DFT results

r2SCAN gives Au₂Ag₇PdSn₂ (Cm, monoclinic) (remark: doubtful: it includes the strain energy of another functional's geometry) a heat of formation of 0.0 eV atom⁻¹.

BLYP gives Cd₆S₄TeSe (C2, monoclinic) (remark: doubtful: it includes the strain energy of another functional's geometry) a heat of formation of -0.4 eV atom⁻¹.

MACE-MPA-0 (machine-learned potential) predicts that K2ZrCl4Br2 (I4/m) has a heat of formation of -2.0 eV atom⁻¹.

r2SCAN+D4 gives wurtzite BP (remark: doubtful: it includes the strain energy of another functional's geometry) a heat of formation of -0.5 eV atom⁻¹. In experiments on BP (cubic, F-43m), the formation enthalpy is -115.5 kJ/mol (298 K).

r2SCAN predicts that YInCu₂Sn₂S₆ (C2, monoclinic) has a heat of formation of -0.8 eV atom⁻¹.

r2SCAN+SOC predicts that HfTiZnGa (I-4m2, tetragonal) has a heat of formation of -0.4 eV atom⁻¹.

r2SCAN+SOC gives Nb2Rh (I4/mcm) (remark: doubtful: it includes the strain energy of another functional's geometry) a heat of formation of -0.3 eV atom⁻¹.

HSE06 predicts that Al3Ga3As2Sb4 (C222) has a heat of formation of 0.0 eV atom⁻¹.

rev-vdW-DF2 predicts that a sheet of As2Se3 (C2/m) (1 layer) has a heat of formation of 0.0 eV atom⁻¹.

PBEsol gives HfB₁₂ (Fm-3m, cubic) a heat of formation of -0.2 eV atom⁻¹.

PET-OMAD-S (machine-learned potential) predicts that Sr₂Y₂Au₂Se₃S₃ (Pm, monoclinic) has a heat of formation of -1.5 eV atom⁻¹.

r2SCAN+SOC gives TaV₄Mo₅ (P4/mmm, tetragonal) (remark: doubtful: it includes the strain energy of another functional's geometry) a heat of formation of -0.1 eV atom⁻¹.